Computed values

compound; case; functional; remark; energy change on reactive adsorption of the gas-phase molecule (negative if exothermic) [eV]
RuO4 adsorbed on a bare GaN(10-10) slab; coverage 1.01 per nm², reacted: split into RuO3 (on Ga and N) and O (on Ga), 1 Ru-O bond opened; HSE06-D3//r²SCAN+rVV10; "not checked against measurements; other products may be lower"; -2.73
B2H6 adsorbed on bare θ-TaN(0001), ending in Ta; coverage 1.12 per nm², reacted: split into BH (on Ta), 3 × H (on Ta) and BH2 (on Ta), 5 B-H bonds opened; r²SCAN+rVV10; "this method missed its lab check; the surface is metastable, as it has a lower form"; -6.95
HBr adsorption on fluorinated monoclinic ZrO2(001), bridging F coverage 7.5 nm⁻²; coverage 0.93 per nm², reacted: split into Br (on Zr) and H (on O), 1 Br-H bond opened; HSE06-D3//r²SCAN+rVV10; "not checked against measurements; other products may be lower"; -1.42
Sn(NMe2)4 adsorbed on fluorinated anatase TiO2(101), with 5.2 terminal F and 5.2 bridging F per nm²; coverage 0.86 per nm², reacted: its Sn on 2 F, rearranged, and in the adsorbate 1 Sn-N bond opened and 1 N-N bond formed; RPBE-D3//r²SCAN+rVV10; "not checked against measurements; electrons probably enter the slab's conduction band, so it's sensitive to the cell and method; other products may be lower"; -1.18
ClF3 on pristine cubic (bixbyite) Y2O3(111); coverage 0.52 per nm², reacted: split into F2Cl (on Y) and F (on Y), 1 Cl-F bond opened; r²SCAN+rVV10; "not checked against measurements; the gap nearly closes, so it's sensitive to the cell and method"; -4.78
AsH3 on an otherwise clean Ta(110) surface; coverage 0.81 per nm², reacted: split into As (on Ta) and 3 × H (on Ta), 3 As-H bonds opened; rev-vdW-DF2; the same calculation in r2SCAN+rVV10 missed its lab check; -5.61
MoO2Cl2 on an otherwise clean Ni(100) surface; coverage 1.04 per nm², reacted: split into MoO2Cl (on Ni) and Cl (on Ni), 1 Mo-Cl bond opened; rev-vdW-DF2; "the same calculation in r2SCAN+rVV10 missed its lab check; other products may be lower"; -3.35
BCl3 adsorbed on AlN(10-10), with one F on each top Al and one H on each top N; coverage 1.08 per nm², reacted: split into BFCl2 (with F from the surface, unbound) and Cl (on Al), 1 B-Cl bond opened; rev-vdW-DF2//r²SCAN+rVV10; "not checked against measurements; other products may be lower"; -0.63
HCOOH adsorbed on bare monoclinic HfO2(001); coverage 0.95 per nm², reacted: split into CHO2 (on Hf) and H (on O), 1 O-H bond opened; r²SCAN+rVV10; "the surface is metastable, as it has a lower form; other products may be lower"; -3.48
SiMe3Cl adsorbed on bare diamond(100), with symmetric dimers (2×1); coverage 0.99 per nm², reacted: split into SiC2H6Cl (on C) and CH3 (on C), 1 Si-C bond opened; r²SCAN+rVV10; "this method missed its lab check; other products may be lower"; -3.28
SiHCl3 adsorbed on hydroxylated hexagonal La2O3(0001) with 10.0 OH per nm²; coverage 0.83 per nm², reacted: split into SiHCl2 (on O) and Cl (on La), 1 Si-Cl bond opened; RPBE-D3//r²SCAN+rVV10; "not checked against measurements; one of several forms of this termination; the surface is metastable, as it has a lower form; other products may be lower"; -2.28
GaMe3 adsorbed on bare Ge(111), with adatoms and rest atoms (2×2); coverage 0.60 per nm², reacted: split into GaC2H6 (on Ge) and CH3 (on Ge), 1 Ga-C bond opened; r²SCAN+rVV10; "this method missed its lab check; other products may be lower"; -1.84
SiH2Cl2 adsorbed on bare GaP(110); coverage 0.80 per nm², reacted: split into SiH2Cl (on P) and Cl (on Ga), 1 Si-Cl bond opened; r²SCAN+rVV10; "this method missed its lab check; other products may be lower"; -1.35
XeF2 on a fluorinated bixbyite In2O3(111) slab with 3.4 F in bridging sites per nm²; coverage 0.56 per nm², reacted: split into XeF (on O) and F (on In), 1 Xe-F bond opened; RPBE-D3//r²SCAN+rVV10; "not checked against measurements; other products may be lower"; -0.76
HCOOH adsorbed on bare TiN(111), ending in Ti; coverage 1.08 per nm², reacted: split into OH (on Ti) and CHO (on Ti), 1 C-O bond opened; rev-vdW-DF2; "the same calculation in r2SCAN+rVV10 missed its lab check; other products may be lower"; -5.90
MoCl5 adsorbed on fluorinated β-Ga2O3(010) with 2.9 terminal and 8.7 bridging F per nm²; coverage 0.73 per nm², reacted: split into MoFCl4 (with F from the surface, on F and Ga) and Cl (on Ga), 1 Mo-Cl bond opened; r²SCAN+rVV10; "not checked against measurements; the surface is metastable, as it has a lower form; other products may be lower"; -2.13
SF6 adsorbed on bare Si0.5Ge0.5(100), with buckled dimers (p(2×2)); coverage 0.82 per nm², reacted: split into SF3 (on Ge), F (on Ge) and 2 × F (on Si), 3 S-F bonds opened; RPBE-D3//r²SCAN+rVV10; "the same calculation in r2SCAN+rVV10 missed its lab check; one random arrangement of the alloy; other products may be lower"; -7.20
SiHCl3 on an otherwise clean Pt(111) surface; coverage 0.94 per nm², reacted: split into SiCl3 (on Pt) and H (on Pt), 1 Si-H bond opened; rev-vdW-DF2; "the same calculation in r2SCAN+rVV10 missed its lab check; other products may be lower"; -2.06
aniline adsorbed on zinc-blende ZnS(110), with one H2S for each top Zn, a third of them split into SH and H; coverage 0.82 per nm², reacted: its N on 1 Zn, H2S came loose from the slab, and in the surface 1 S-Zn bond opened; HSE06-D3//r²SCAN+rVV10; "not checked against measurements; other products may be lower"; -0.89
atomic N adsorbed on chlorinated α-Al2O3(0001), with 5.1 terminal Cl and 5.1 bridging OH per nm²; coverage 0.73 per nm², reacted: NHCl (with HCl from the surface, on Al); r²SCAN+rVV10; "not checked against measurements; other products may be lower"; -1.89
Ti(OiPr)4 adsorbed on hydroxylated rutile SnO2(110), with 4.7 terminal OH and 4.7 bridging OH per nm²; coverage 0.58 per nm², reacted: TiC12H29O4 (with H from the surface, on O); rev-vdW-DF2//r²SCAN+rVV10; "not checked against measurements; depends on the slab's thickness; other products may be lower"; -1.49
ZnEt2 adsorbed on bare β-Si3N4(10-10); coverage 0.76 per nm², reacted: split into ZnC2H5 (on N) and C2H5 (on Si), 1 Zn-C bond opened; rev-vdW-DF2//r²SCAN+rVV10; "not checked against measurements; other products may be lower"; -4.75
ethanethiol (EtSH) on the bare (110) facet of IrO2; coverage 0.83 per nm², reacted: split into C2H5S (on Ir) and H (on O), 1 S-H bond opened; vdW-DF2; "the same calculation in r2SCAN+rVV10 missed its lab check; the thin slab distorts; other products may be lower"; -2.80
ClF3 on CH3-terminated Si(111), all top-layer Si dangling bonds capped by CH3; coverage 0.87 per nm², reacted: split into FCl (unbound), CH3F (with CH3 from the surface, unbound) and F (on Si), 2 Cl-F bonds opened; rev-vdW-DF2//r²SCAN+rVV10; not checked against measurements; -4.34
CF2 adsorbed on bare WC(0001), ending in W; coverage 1.14 per nm², reacted: split into CF (on W) and F (on W), 1 C-F bond opened; rev-vdW-DF2; "the same calculation in r2SCAN+rVV10 missed its lab check; other products may be lower"; -5.06
(benzene)(1,3-cyclohexadiene)ruthenium adsorbed on Ru(0001), with a quarter layer of O in hcp hollows (2×2); coverage 0.99 per nm², reacted: split into RuC6H8 (on O and Ru) and C6H6 (unbound), 6 Ru-C bonds opened; r²SCAN+rVV10; "not checked against measurements; other products may be lower"; -2.25
acetic acid adsorbed on bare rutile GeO2(110); coverage 0.93 per nm², reacted: split into C2H3O2 (on Ge) and H (on O), 1 O-H bond opened; rev-vdW-DF2//r²SCAN+rVV10; "depends on the slab's thickness; other products may be lower"; -2.24